Computed values

We ran HSE06 on r2SCAN geometries on an In atom (bonded to 6 O; to 4 O without the defect; 2.61 Å from the defect) at interstitial H (charge +1; as a hydroxyl; nearest metals Ga at 2.5 Å, In at 2.6 Å, Zn at 2.7 Å, In at 2.8 Å and Ga at 2.8 Å) in a-In–Ga–Zn–O with cation ratio In:Ga:Zn = 2:3:1 (remark: such values missed their lab check, which had only other elements; a learned potential made the glass) and found that its C_Q (e²qQ/h) of ¹¹⁵In is -280 MHz.
We ran rev-vdW-DF2 on CH3CH2O adsorbed on Ru(0001) precovered with 1.9 (MeCp) per nm² (1.59 nm² cell) and found that its minimum adsorbate–surface O–Ru distance is 2.16 Å, its longest C-H bond length in the adsorbate is 1.11 Å, its C–C bond distance in the adsorbate is 1.52 Å and its intramolecular C–O bond length of the adsorbed species is 1.43 Å.
When B-for-Si substitution at the CSL interface of B20 CoSi(001) and TiN(111) (N-terminated) (A = 1.15 nm² per solute, coincidence lattice of 6:15 surface meshes, azimuthal rotation 0°, TiN strained by 1.5% and -2.4%) is calculated with r2SCAN meta-GGA (remark: not checked against measurements; an idealized interface, with no sites tried inside the TiN; r2SCAN probably overstates its magnetism; may not be fully relaxed; the host has moments that may be an artifact; the interface was relaxed in a higher electronic state; the solute relaxes over 1 Å off that site), the energy change on moving the solute from a substitutional site in bulk CoSi to the most stable segregation site is -0.85 eV.
When an O atom (bonded to 2 Ga and 1 Zn; 3.79 Å from the defect) at interstitial H (charge -1; as H on metal; nearest metals Zn at 1.6 Å, Zn at 1.7 Å, Ga at 2.8 Å, Ga at 3.3 Å and Zn at 3.4 Å) in a-Ga-Zn-O (cation ratio Ga:Zn = 1:1) is calculated with r2SCAN meta-GGA (remark: not checked against measurements; a learned potential made the glass; usually not the lowest form at this charge; includes a lasting rearrangement of the glass; without the cell's charged background, about 0.2 eV higher per unit of positive charge; with the core hole its sign may differ), the initial-state contribution to the O 1s binding energy shift from the average over O atoms in the defect-free film is 0.29 eV and the initial-state O 1s core-level binding energy shift relative to the same atom in the defect-free structure is -0.03 eV.
We ran optB88-vdW//rev-vdW-DF2 on the decomposition of SiH$_{4}$* to SiH$_{3}$* + H* over silicon-terminated NiSi$_{2}$(111) with preadsorbed chlorine (9.5 atoms/nm²) (cell cross-section 1.15 nm^2) (remark: not checked against measurements; the surface itself rearranges; the layer rearranges into a higher form than its reference, and a lower one may exist) and found that its ΔE of reaction with adsorbates at infinite separation is 0.53 eV.
When the dissociation of adsorbed CH$_{3}$C(CH$_{2}$)O into adsorbed CH$_{3}$C(CH)O and H on W(110) is calculated with r2SCAN+rVV10//rev-vdW-DF2 (remark: not checked against measurements), the ΔE of reaction with adsorbates at infinite separation is -0.73 eV.
When an In atom (bonded to 5 O; 3.81 Å from the defect) at interstitial H (charge +1; as a hydroxyl; nearest metals Zn at 2.5 Å, Zn at 2.5 Å, Zn at 2.5 Å, Zn at 2.6 Å and Zn at 2.8 Å) in a-In–Ga–Zn–O with cation ratio In:Ga:Zn = 5:1:6 is calculated with r2SCAN meta-GGA (remark: not checked against measurements; a learned potential made the glass; includes a lasting rearrangement of the glass; without the cell's charged background, about 0.2 eV higher per unit of positive charge; with the core hole its sign may differ), the initial-state contribution to the In 1s binding energy shift from the average over In atoms in the defect-free film is 0.10 eV and the initial-state In 1s core-level binding energy shift relative to the same atom in the defect-free structure is 0.05 eV.
We ran r2SCAN-D4//ωB97X-D3(BJ) on the gas-phase dissociative ionization e⁻ + YH(tBu)2 → Y(tBu)2⁺ (rearranged) + H + 2 e⁻ (remark: not checked against measurements) and found that its thermochemical threshold at 0 K is 7.80 eV.